Simulation summary

GGA-PBEsol predicts that BaSrTe2 (space group R3m) has an elastic Debye temperature of 180.8 K.